First-principles data

We ran r2SCAN+rVV10 on trigonal InGaAl2Br8 (P-3m1) and found that its electron mass (in the ab plane) is 0.36 m_e and its electron mass (along c) is 8.9 m_e.